Simulation summary

MgZr2NbO3N3 [R3]; r²SCAN; V/N: 12 Å3/atom
Ti4Mn2Ge5 [Ibam, No. 72]; r²SCAN; V/N: 15 Å3/atom
FeSc2AlO6 [P31m]; r2SCAN+U; V/N: 11 Å3/atom
LiFe3Ni3P4 [P-6m2, No. 187]; r²SCAN; V/N: 12 Å3/atom